GGA-PBEsol gives a (101) film of Hf3Ru2Pd (approximately 12 Å thick, {310} in cubic notation) a DOS within ~0.2 eV of EF of 0.678 states/eV per atom.